{"formula": "amorphous indium gallium oxide with an atomic In:Ga ratio of 2:1", "case": "13 O atoms (those within 4 Å of the defect) at an O vacancy (charge +2; the missing O was bonded to 3 In; nearest metals In at 1.8 Å, In at 2.1 Å, In at 2.5 Å, In at 3.3 Å and Ga at 3.3 Å)", "xc": "DFT-r2SCAN", "remark": "not checked against measurements; a learned potential made the glass; includes a lasting rearrangement of the glass; without the cell's charged background, about 0.2 eV higher per unit of positive charge", "mean O 1s ΔBE (initial state, same atoms, defective minus defect-free) [eV]": 0.04}
{"formula": "cubic CdTe", "case": "I(Te) defect", "xc": "r2SCAN+rVV10", "net atomic charge of I from Bader analysis, defect charge state +1 [e]": -0.47}
{"formula": "bixbyite Y2O3", "case": "Ca(Y) defect, charge 0, spin 1/2, on the Y site with 6 O at a mean 2.28 Å, about C1 symmetry, nucleus: Ca with 6 O at 2.29 to 2.52 Å, part of the defect, 2.52 Å from the atom with the most spin", "xc": "DFT-HSE06", "remark": "a lower, rearranged state exists; the isotropic part lacks core polarization", "smallest-magnitude principal value of the ⁴³Ca hyperfine tensor [MHz]": -0.32, "middle principal ⁴³Ca hyperfine interaction constant by absolute value [MHz]": 1.66, "principal ⁴³Ca hyperfine coupling largest in magnitude [MHz]": 1.74}
{"formula": "rupture of the Si–N linkage upon OH⁻ attack on Si(OH)3–NHSiH3 (a molecular model of silicon nitride) in aqueous media", "case": "no additional explicit H2O molecules, 1 mol/L etchant, associative route", "xc": "r2SCAN-D4/SMD//B3LYP-D4", "remark": "this method missed its lab check; the change with temperature is unreliable; with so few waters the barrier may be far off; ωB97M-V's Si-N barriers are far below those from measured etch rates", "log10(k_Eyring/s⁻¹) per bond at 80 °C with 1 mol/L etchant": 2.4}